{"compound": "monoclinic HfO2", "space_group": "P21/c", "system": "complex of interstitial fluorine and interstitial hydrogen, net spin 1 μB at charge -1 and 0 μB at charge -2, in a metastable form at charge -1", "method": "HISS", "remark": "one charge is never the lowest (negative U); the pair isn't bound at some charges; such values missed their lab check", "vertical optical emission energy, conduction band to defect, charge -1 before capture [eV]": 0.96, "vertical photoionisation energy for electron release from charge state -2 [eV]": 5.05}